Calculated properties

| Formula | Case | Method | Substitutional energy [eV] |
|---|---|---|---|
| Cr3Si-type V3Ni | Sb dopant on a Ni site, substituted fraction x = 1/8 | PET-OMat-S (machine-learned potential) | 0.5 |